Hf₅N₄ (R3̄m, rhombohedral), carbon-on-nitrogen substitution (CN) (site 2 of 2), 1 of 16 replaced | r²SCAN | density of states within about 0.4 eV of the Fermi level: 0.394 states/eV per atom